Computed values

formula, space group, case, method, remark, result
"one N atom on free-standing monolayer 1H-MoS2 with two S vacancies, one in each face and as close as they can be", -, -, transition-state theory on rev-vdW-DF2 on r2SCAN+rVV10 geometries, "not checked against measurements; bonds of the sheet break open; only between two bound sites, not for getting free; leaving the opening costs more; rough, by a factor of ten or more; no tunnelling", "log10 k (k in s⁻¹) for crossing the sheet's penetration barrier at 25 °C, starting from the landing site 8.1; log10 k (k in s⁻¹) for crossing the sheet's penetration barrier at 400 °C, starting from the landing site 10.9"
Mo, Im-3m, "free-standing 1.95 nm diameter [100] nanowire, 60 atoms per repeat", DFT (r2SCAN), not checked against measurements, energy ΔE above the bulk crystalline phase (T = 0 K) 0.657 eV/atom; excess energy per unit nominal surface area at 0 K 3.27 J/m2
Σ9 (221)[11̄0] symmetric tilt grain boundary in fcc Ir, -, "boundary-normal tension at 0 K under lateral constraint, 76-site bicrystal (narrowest 5.4 Å across), GB-to-GB distance 13 Å, 450 eV cutoff energy, strain relative to the clean cell's length", DFT (r2SCAN), -, "interatomic distance of the Ir-Ir pair the load elongates most, at the ideal strength point 3.28 Å; largest empty-sphere radius at the maximum stress, measured to nuclear centres 2.3 Å; maximum lateral displacement between neighbouring atoms at peak stress 0.1 Å"
protonolysis reaction MoBr₄ + (CH₃)₃CNH₂ → Mo((CH₃)₃CNH)Br₃ + HBr in the gas phase, -, -, PBE0-D3(BJ)//ωB97X-D3(BJ), the same calculation in ωB97M-V missed its lab check on activation energies, "enthalpy of activation at 298 K (triplet pathway, from separated reactants) 27.5 kJ/mol"